- AgNb3O8 (C2/c, No. 15): HISS calculated E_g^dir 4.120 eV, hole eff. mass (directional harmonic avg.) 1.701 mₑ
- MgLiVO4 (Cmcm, No. 63), at 5 GPa: r2SCAN meta-GGA min. optical phonon freq. at Γ (imag. as negative) 113.3 cm^-1, average high-frequency dielectric constant 3.466, long-wavelength index of refraction (isotropic average) 1.862
- HfTaPt10 (C2/m, No. 12), -3% biaxial strain in the (001) plane: r2SCAN meta-GGA calculated band gap 0.00 eV
- HfTi3N2 (Amm2): r2SCAN meta-GGA calculated density 7.423 g cm⁻³, mean nearest-neighbour distance 2.102 Å, unit-cell parameter a 3.085 Å, b 6.995 Å, unit cell dimension c 7.259 Å, Ti-site bond length averaged over the 3 nearest neighbours 2.087 Å
- Ti2TaZrN4 (I4/mmm, No. 139): DFT (PBEsol) min. optical phonon freq. at Γ (imag. as negative) 158.6 cm^-1, phonon contribution to the basal-plane electrical resistivity at 300 K 23.06 micro-ohm cm, c-axis resistivity due to electron-phonon scattering at 300 K 21.88 micro-ohm cm, EPC constant λ 1.130, electron MFP at 300 K 2.595 nm
- MgSbS2Br (C2/m, No. 12): TASK (remark: doubtful) conduction-band effective mass 0.54 mₑ
- LaPtI (P-3m1, No. 164), +0.75% biaxial strain in the (0001) plane: HSE06+D3 min. optical phonon freq. at Γ (imag. as negative) 41.92 cm^-1
- SrMg6Ga2 (P4/mmm, No. 123): r2SCAN meta-GGA ΔH_f -0.21 eV atom⁻¹
- TiW3B4 (Pmm2, No. 25): PET-OMAD-S (machine-learned potential) volume 10.2 Å³ per atom
- NaAgS (Cmme): HSE06 hybrid DFT calculated E_g^dir 3.525 eV, hole eff. mass (directional harmonic avg.) 0.790 mₑ
- HfZrTi2Ge2Si6 (C2): r2SCAN meta-GGA mean separation ⟨d⟩ between hafnium and its 10 closest neighbors 2.772 Å, mean separation ⟨d⟩ between zirconium and its 10 closest neighbors 2.786 Å
- ordered HgMnS1.5Te0.5 (Pm, No. 6), on the lattice of Pb2Mn2S3Te: HSEsol total magnetic moment per atom 0.00 μB per atom
- ordered Mg0.25Cd0.75Se0.25Te0.75 (Pmm2, No. 25), +2% uniaxial strain along [010], other dimensions held: HSE06 hybrid DFT calculated band gap 1.67 eV
- ordered Mg0.2Cd0.4Hg0.4Se (I-4m2, No. 119), -3.6% uniaxial strain along [110]: HSE06 hybrid DFT strain averaged over the two transverse directions 1.507 %
- Ta4Ni5Ir3 (C2/m, No. 12): r2SCAN meta-GGA density of states N(E) averaged over approximately E_F ± 0.4 eV 0.791 states/eV per atom, ω_max(Γ) of the simulation cell 237.8 cm^-1, energy of mixing ΔE_mix (reference states: TaIr2 and TaNi2, both in space group Cmmm) 6.724 meV/atom
- BaY2Ag3 (P4/mmm, No. 123): DFT (PBEsol) (remark: without LO-TO splitting) ω_max(Γ) 146 cm^-1
- CaIn2B2O7 (R32, No. 155), at 2 GPa: r2SCAN meta-GGA volume 15.5 Å³ per atom
- YRu2P2 (I4/mmm, No. 139): SevenNet-0 (machine-learned potential) ΔH_f -1.06 eV atom⁻¹
- ordered Ba0.5Sr0.5SbO2Cl (Amm2, No. 38): DFT (PBEsol) hole eff. mass (directional harmonic avg.) 2.643 mₑ, isotropic shear modulus μ (Hill approximation) 25.77 GPa, VRH Young's modulus 66.05 GPa, ω_max(Γ) of the simulation cell 583.1 cm^-1, energy of mixing ΔE_mix (reference states: SrSbO2Cl and BaSbO2Cl, both in space group Cmcm) 4.157 meV/atom, Poisson's ratio (Voigt–Reuss–Hill average) 0.282
- ordered Cd0.8Hg0.2Te (I-4, No. 82): DFT (PBEsol) min. optical phonon freq. at Γ (imag. as negative) 32.30 cm^-1, κ_l,avg (300 K) 2.312 W/m-K, phonon thermal conductivity κ_ph in the plane normal to c at 300 K 2.356 W/m-K, lattice contribution to the c-axis thermal conductivity at 300 K 2.225 W/m-K, average κ_L at 300 K (isotopically pure) 2.325 W/m-K
- Cd4Co (I4/m), +2.25% biaxial strain in the (001) plane: HSEsol volume 18.5 Å³ per atom
- Ba3La4O9 (R3, No. 146): r2SCAN meta-GGA ΔH_f -3.29 eV atom⁻¹
- ErIrSi3 (I4mm, No. 107): HSE06 hybrid DFT total magnetic moment per atom 0.49 μB per atom
- Ag10PtAu (Fmmm, No. 69), +3% biaxial strain in the (100) plane: r2SCAN meta-GGA min. optical phonon freq. at Γ (imag. as negative) 36.80 cm^-1